ordered In0.5Sc0.5N (#156) | DFT (PBEsol) | bulk elastic modulus: 139 GPa
CO2 (I-42d) | DFT (PBEsol) | bulk elastic modulus: 148 GPa [experimental value: bulk modulus = 114 GPa (V (partially collapsed β-cristobalite), EOS fit to data up to 120 GPa, XRD equation of state)]
ScGaN2 (P3m1), on the lattice of ScInN2 | DFT (PBEsol) | bulk elastic modulus: 80 GPa
NbTi2CN2 (#156) | DFT (PBEsol) | bulk elastic modulus: 300 GPa
Mo2AsP (P-6m2) | DFT (PBEsol) | bulk elastic modulus: 219 GPa
Cu3AlIn2O6 (C2/m) | DFT (PBEsol) | bulk elastic modulus: 149 GPa
fluorite-type LuH2 (#225) | DFT (PBEsol) | bulk elastic modulus: 99 GPa
ordered Hg0.5Zn0.5S (#156) | DFT (PBEsol) | bulk elastic modulus: 66 GPa